gaseous BMe2(OiPr)⁺, doublet, cation of: isopropoxydimethylborane | ωB97X-D3(BJ) | highest Hirshfeld spin population among the methyl ligands: 0.45 | Hirshfeld spin population (Nα − Nβ) of the iPrO moiety: 0.20
gaseous GaMe3(NHMe2)⁺, doublet, cation of: (dimethylamine)trimethylgallium | ωB97X-D3(BJ) | highest Hirshfeld spin population among the methyl ligands: 0.77 | Hirshfeld spin population on the dimethylamine ligand: 0.01
gaseous SnMe3(SiH3)⁻, doublet, anion of: trimethyl(silyl)tin | ωB97X-D3(BJ) (remark: the ion is at best metastable) | highest Hirshfeld spin population among the methyl ligands: 0.18 | Hirshfeld spin population on the SiH₃ ligand: 0.42
gaseous GaMe3(C2H4)⁺, doublet, cation of: (ethylene)trimethylgallium | ωB97X-D3(BJ) | highest Hirshfeld spin population among the methyl ligands: 0.75 | Hirshfeld spin population on the ethylene ligand: 0.01
gaseous GeMe3(NSi2H6)⁺, doublet, cation of: (disilylamino)trimethylgermane | ωB97X-D3(BJ) | highest Hirshfeld spin population among the methyl ligands: 0.03 | Hirshfeld spin population on the disilylamido ligand: 0.91
gaseous AuMe2(PMe3), name: dimethyl(trimethylphosphine)gold | ωB97X-D3(BJ) | highest Hirshfeld spin population among the methyl ligands: 0.44 | net spin population on the trimethylphosphane ligand from Hirshfeld partitioning: 0.07
gaseous AlMe3(PMe3)⁺, doublet, cation of: trimethyl(trimethylphosphine)aluminium | ωB97X-D3(BJ) | highest Hirshfeld spin population among the methyl ligands: 0.78 | net spin population on the trimethylphosphane ligand from Hirshfeld partitioning: 0.02
gaseous SiMe2(OEt), name: ethoxodimethylsilicon | ωB97X-D3(BJ) | highest Hirshfeld spin population among the methyl ligands: 0.10 | Hirshfeld spin population ρs(OEt): 0.10
gaseous SnMe3(NCO)⁻, doublet, anion of: (isocyanato)trimethyltin | ωB97X-D3(BJ) | highest Hirshfeld spin population among the methyl ligands: 0.20 | Hirshfeld spin population on the isocyanato ligand: 0.15
gaseous GaMe2(OCH2CF3)⁻, doublet, anion of: dimethyl(2,2,2-trifluoroethoxo)gallium | ωB97X-D3(BJ) | highest Hirshfeld spin population among the methyl ligands: 0.11 | Hirshfeld spin population on the 2,2,2-trifluoroethoxo ligand: 0.08
gaseous SiMe3(NHSiMe3)⁺, doublet, cation of: hexamethyldisilazane (HMDS) | ωB97X-D3(BJ) | highest Hirshfeld spin population among the methyl ligands: 0.06 | Hirshfeld spin population on the trimethylsilylamido ligand: 0.88
gaseous SiMe2(OH)2⁺, doublet, cation of: dihydroxydimethylsilane | ωB97X-D3(BJ) | highest Hirshfeld spin population among the methyl ligands: 0.65 | Hirshfeld spin population per hydroxo ligand: 0.05
gaseous AlMe2(OAc)⁺, doublet, cation of: (acetato)dimethylaluminium | ωB97X-D3(BJ) | highest Hirshfeld spin population among the methyl ligands: 0.72 | Hirshfeld spin population on the acetato ligand: 0.01
gaseous SnMe3(OiPr)⁻, doublet, anion of: isopropoxotrimethyltin | ωB97X-D3(BJ) (remark: the ion is at best metastable) | highest Hirshfeld spin population among the methyl ligands: 0.22 | Hirshfeld spin population (Nα − Nβ) of the iPrO moiety: 0.20
gaseous InMe3(OH2)⁺, doublet, cation of: aquatrimethylindium | ωB97X-D3(BJ) | highest Hirshfeld spin population among the methyl ligands: 0.79 | Hirshfeld spin population on the aqua ligand: 0.0
gaseous BMe2(OSiMe3)⁺, doublet, cation of: dimethyl(trimethylsiloxy)borane | ωB97X-D3(BJ) | highest Hirshfeld spin population among the methyl ligands: 0.40 | Hirshfeld spin population on the trimethylsiloxo ligand: 0.25